According to EAM (force field), PdNi2 (space group No. 71) has a mean atomic volume of 12.4 Å3/atom. At the SevenNet-0 (machine-learned potential) level, PtPd2 (space group No. 139) (under uniaxial strain of -2% in the [100] direction) shows a mean atomic volume of 15.5 Å3/atom.